Simulation summary

* Mo4Cr4Tc4Si23 (P1): r2SCAN meta-GGA ρ 6.05 g/cm3, energy relative to competing phases 45 meV/atom, cohesive energy 5.21 eV atom⁻¹
* BaHfSe3 (Pnma): r2SCAN+rVV10 ρ 6.79 g/cm3, energy relative to competing phases -32 meV/atom, cohesive energy 5.35 eV atom⁻¹